DFT results

| Compound | Symmetry | System | Functional | Result |
|---|---|---|---|---|
| SrPtTeO$_{6}$ (11$\bar{2}$0) | P312 | thickness t = 5.2 Å | TM | calculated minimum direct band gap 0.204 eV |
| Cs$_{4}$AuBr$_{3}$ | Cmmm | neutral gold vacancy defect (Vac$_{Au}$), 32-atom host supercell | SOGGA | net spin magnetization integrated over the cell 1.003 Bohr magnetons; max. atomic spin moment m$_{s}$ 0.009 Bohr magnetons |